{"formula": "Sc2GeSiO7", "sg": "Cm, #8", "xc": "DFT (PBEsol)", "remark": "doubtful", "hole mass (harmonic mean over directions) [m_e]": 2.857}
{"formula": "Mg2Sn2S3Se", "sg": "Pm, #6", "xc": "DFT (PBEsol)", "hole mass (harmonic mean over directions) [m_e]": 0.304}
{"formula": "Sc2Ge2Te5", "sg": "P-3m1", "xc": "rev-vdW-DF2", "hole mass (harmonic mean over directions) [m_e]": 0.641}
{"formula": "Mg4SSe2Te", "sg": "P3m1", "xc": "DFT (r2SCAN)", "hole mass (harmonic mean over directions) [m_e]": 0.532}
{"formula": "cubic K2TeBr6", "sg": "Fm-3m", "xc": "DFT (PBEsol)", "hole mass (harmonic mean over directions) [m_e]": 1.539}
{"formula": "In2PI", "sg": "R3m", "case": "at 0.5 GPa", "xc": "PBE+D3(BJ)", "hole mass (harmonic mean over directions) [m_e]": 0.426}
{"formula": "Ca2SrSnF8", "sg": "P4mm, #99", "xc": "DFT-LDA", "hole mass (harmonic mean over directions) [m_e]": 1.701}
{"formula": "W2Se3Te", "case": "sheet, +0.8% biaxial strain in its plane", "xc": "r2SCAN+SOC", "hole mass (harmonic mean over directions) [m_e]": 0.321, "energy relative to the unstrained cell [meV/atom]": 1.684, "mean in-plane stress, positive in tension [N/m]": 1.078}
{"formula": "4H-GeC", "sg": "P6_3mc, #186", "case": "-1% biaxial strain in the (0001) plane", "xc": "DFT (PBEsol)", "hole mass (harmonic mean over directions) [m_e]": 0.460, "energy relative to the unstrained cell [meV/atom]": 3.987, "mean in-plane stress, positive in tension [GPa]": -5.153}
{"formula": "CSi5N8", "sg": "I-4, #82", "case": "-1% uniaxial strain along [001]", "xc": "DFT (PBEsol)", "remark": "doubtful", "hole mass (harmonic mean over directions) [m_e]": 1.429}
{"formula": "GaAl2PAs2", "sg": "Cm, #8", "case": "-2.25% biaxial strain in the (001) plane, other dimensions held", "xc": "DFT (r2SCAN)", "hole mass (harmonic mean over directions) [m_e]": 0.269}
{"formula": "ZnPbCl6", "case": "sheet", "xc": "DFT (r2SCAN)", "remark": "doubtful", "hole mass (harmonic mean over directions) [m_e]": 2.868}
{"formula": "Sr2AlNbO6", "sg": "P4/mmm", "case": "on the lattice of Sr2ScNbO6", "xc": "DFT (r2SCAN)", "remark": "doubtful", "hole mass (harmonic mean over directions) [m_e]": 1.339}
{"formula": "CuAlSiO4", "sg": "I2_12_12_1, #24", "case": "at 3 GPa", "xc": "DFT (r2SCAN)", "remark": "doubtful", "hole mass (harmonic mean over directions) [m_e]": 6.607}
{"formula": "Be2SnSiN4", "sg": "Ama2, #40", "xc": "vdW-DF", "hole mass (harmonic mean over directions) [m_e]": 0.710}
{"formula": "cubic KNbO3", "xc": "mBJ", "remark": "doubtful", "hole mass (harmonic mean over directions) [m_e]": 1.764}
{"formula": "ZrGe3Si2N8", "sg": "C2, #5", "xc": "DFT (PBEsol)", "remark": "doubtful", "hole mass (harmonic mean over directions) [m_e]": 1.534}
{"formula": "Tl3ClBr2", "sg": "P-6m2, #187", "xc": "optB86b-vdW", "hole mass (harmonic mean over directions) [m_e]": 0.349}
{"formula": "GeWO5", "sg": "Pmc21", "case": "on the lattice of SnWO5", "xc": "DFT (PBEsol)", "remark": "doubtful: the gap is so narrow that the bands may be inverted", "hole mass (harmonic mean over directions) [m_e]": 2.164}
{"formula": "Pb6S5Se", "sg": "P-3m1, #164", "case": "+3% biaxial strain in the (0001) plane", "xc": "DFT (r2SCAN)", "hole mass (harmonic mean over directions) [m_e]": 0.170}
{"formula": "palmierite-type Sr3P2O8", "case": "-1% uniaxial strain along [11-20]", "xc": "WC", "hole mass (harmonic mean over directions) [m_e]": 1.853, "energy relative to the unstrained cell [meV/atom]": 0.543, "uniaxial stress, positive in tension [GPa]": -1.428}
{"formula": "CdZn3SeTe3", "sg": "P3m1, #156", "case": "at 3 GPa", "xc": "r2SCAN+SOC", "hole mass (harmonic mean over directions) [m_e]": 0.254}
{"formula": "Al4Te2SeS", "sg": "P3m1, #156", "xc": "vdW-DF-C09", "hole mass (harmonic mean over directions) [m_e]": 0.319}
{"formula": "LaScO3", "sg": "P3m1, #156", "xc": "AM05", "hole mass (harmonic mean over directions) [m_e]": 1.922}